Simulation summary

La2Fe2GeSi (P4mm), neutral germanium monovacancy, 24-atom host supercell, chemical potentials taken from the elemental phases | PET-OMat-S (machine-learned potential) | formation energy E_f 3.39 eV
Ba2Mg3Al (R-3m), neutral magnesium self-interstitial, 24-atom host supercell, chemical potentials taken from the elemental phases | HSE06 (remark: doubtful: it includes the strain energy of another functional's geometry) | formation energy E_f 0.49 eV
NaLiBa2H6 (P4/mmm), neutral Na-on-Li antisite, 40-atom cell, from the pure elements | r²SCAN | formation energy E_f 0.80 eV
HfTi2VSi8 (P1), neutral silicon monovacancy (next to 2 Hf, 2 Si and 4 Ti), 36-atom host supercell, chemical potentials taken from the elemental phases | r2SCAN+SOC (remark: doubtful: it includes the strain energy of another functional's geometry) | formation energy E_f 0.56 eV
Sr2Pd4PAs3 (P-4m2), neutral arsenic monovacancy (4-fold site), 40-atom host supercell, chemical potentials taken from the elemental phases | r²SCAN | formation energy E_f 0.72 eV
MgB2F8 (C2/m), neutral F vacancy (site 1 of 3), 33-atom cell, from the pure elements | r2SCAN+D4 | formation energy E_f 6.83 eV
Ba4SeTe3 (Cmmm), neutral barium monovacancy (next to 2 Se and 4 Te), 32-atom host supercell, chemical potentials taken from the elemental phases | PBEsol | formation energy E_f 6.25 eV
Y2Ni4GeAs3 (P-4m2), neutral nickel on the arsenic site (4-fold site), 30-atom host supercell, chemical potentials taken from the elemental phases | r²SCAN | formation energy E_f 0.50 eV
Ag15In4Sb (P4/mmm), neutral Ag vacancy (site 4 of 6), 40-atom cell, from the pure elements | PBEsol | formation energy E_f 0.78 eV
Pd8Si2S (P-1), neutral silicon monovacancy, 33-atom host supercell, chemical potentials taken from the elemental phases | MACE-MPA-0 (machine-learned potential) (remark: doubtful: it relaxed to a cell whose proportions differ from the given one's by over 8%) | formation energy E_f 2.53 eV
Ca2Ni3ZnSi4 (P-4m2), neutral silicon monovacancy (site 1 of 3), 30-atom host supercell, chemical potentials taken from the elemental phases | SevenNet-0 (machine-learned potential) | formation energy E_f 1.74 eV
Ga3PAs2 (C222), neutral arsenic monovacancy (site 1 of 3), 24-atom host supercell, chemical potentials taken from the elemental phases | PBEsol | formation energy E_f 3.04 eV
Ba2Ag2Se3 (P-1), neutral silver on the selenium site (4-fold site), 28-atom host supercell, chemical potentials taken from the elemental phases | PBEsol | formation energy E_f 3.28 eV
InGa5Sb6 (R3), neutral In-on-Ga antisite (site 2 of 3), 24-atom cell, from the pure elements | r²SCAN | formation energy E_f 0.12 eV
Zr3Co2Ga4 (P-6), neutral cobalt on the gallium site (9-fold site), 27-atom host supercell, chemical potentials taken from the elemental phases | HSE06 (remark: doubtful: it includes the strain energy of another functional's geometry) | formation energy E_f 1.88 eV
Ba2Mg2Sb2O (P6_3/mmc), neutral antimony monovacancy, 42-atom host supercell, chemical potentials taken from the elemental phases | PBEsol | formation energy E_f 3.22 eV
As (P-3m1), neutral nitrogen at an interstitial site, 36-atom host supercell, chemical potentials taken from the elemental phases | r2SCAN+D4 | formation energy E_f 2.10 eV
Cd5HgSe4Te2 (Cm), neutral tellurium monovacancy (next to 3 Cd and 1 Hg), 36-atom host supercell, chemical potentials taken from the elemental phases | PBEsol | formation energy E_f 1.70 eV
Al2Se5 (C2/m), neutral selenium monovacancy (3-fold site), 42-atom host supercell, Se-rich regime | rVV10 (remark: doubtful: the cell's symmetry or starting geometry may have kept it from a lower structure) | formation energy E_f 3.14 eV
IrO3 (R-3c), neutral oxygen self-interstitial, 32-atom host supercell, O-rich regime | SevenNet-0 (machine-learned potential) | formation energy E_f 1.58 eV
MgCd2SeTe2 (P3m1), neutral hydrogen at an interstitial site, 36-atom host supercell, chemical potentials taken from the elemental phases | r²SCAN | formation energy E_f 1.78 eV
MgScNb2N4 (P2/m), neutral scandium on the magnesium site, 32-atom host supercell, chemical potentials taken from the elemental phases | SevenNet-0 (machine-learned potential) | formation energy E_f -2.00 eV
MgPtPdAg (Pmmm), neutral Mg-on-Pd antisite, 32-atom cell, from the pure elements | HSE06 (remark: doubtful: it includes the strain energy of another functional's geometry) | formation energy E_f -0.58 eV
Ba2MgCu2 (P4/mbm), neutral copper monovacancy, 40-atom host supercell, chemical potentials taken from the elemental phases | HSE06 (remark: doubtful: it includes the strain energy of another functional's geometry) | formation energy E_f -0.01 eV